{"compound": "(101) surface of α-cristobalite SiO2 with a single-silanol density of 4.9 nm⁻²", "system": "C atom (in C5H5Ni; bonded to H, 2 C and Ni; one of 5 alike) of the adsorbed product of the step O-H* + NiCp2 → O-Ni(C5H5)* + CpH, areal coverage of 0.61 per square nanometer", "method": "r2SCAN ΔSCF on r2SCAN+rVV10 geometries", "remark": "not checked against measurements; the product may have lower forms", "carbon 1s core-electron binding energy shift (ΔCEBE) from C bonded to 4 H in gaseous CH4 [eV]": -0.23, "C 1s CLS in the initial-state approximation, relative to C bonded to 4 H in an isolated CH4 molecule [eV]": 1.89, "final-state effect on the C 1s core-electron binding energy shift from C bonded to 4 H in gaseous CH4 [eV]": -2.12}